Computed values

Within DFT-r2SCAN, SrIr2As2 [I4/mmm] is found to have a formation energy from the elements of -0.70 eV per atom.
Within DFT-r2SCAN, LiAlF4 [P4/mmm] is found to have a volume per atom of 15.2 Å^3/atom.
Within r2SCAN with the coupling to phonons, Sr2RhIr4B4 [Fmmm] is found to have a r2SCAN Sommerfeld coefficient of 18.93 mJ/(mol K²).
Within r2SCAN+rVV10, Ac2O2Te [P-3m1] is found to have a largest principal effective mass of holes of 3.60 m₀, an energy separation between the highest and second-highest valence bands at the VBM k-point of 0.00 eV, a smallest vertical gap to the next band up among states near the conduction band edge of 2.57 eV, a minimum energy spacing between the highest and second-highest valence bands near the band edge of 0.00 eV, an energy separation between the CBM and the opposite-spin conduction band edge of 0.00 eV and a depth of the highest opposite-spin valence state below the valence band maximum of 0.00 eV.
Within DFT-PBE, KMg4As3 [R-3m] is found to have a density of 2.91 g/cm3, an energy relative to the most stable decomposition products of 11 meV per atom and a cohesive energy (E_coh) of 2.62 eV per atom.
Within r2SCAN+rVV10, RbCuSe [P4/nmm] is found to have a density of 5.24 g/cm3, an energy relative to the most stable decomposition products of 99 meV per atom and a cohesive energy (E_coh) of 3.25 eV per atom.
ScHfZr2Ni2 [Cmmm] was studied in DFT-r2SCAN, where its volume per atom equals 18.3 Å^3/atom.
TlAgTe [Pnma] was studied in DFT-PBEsol (remark: without LO-TO splitting), where its highest optical phonon frequency at Γ equals 142 cm^-1.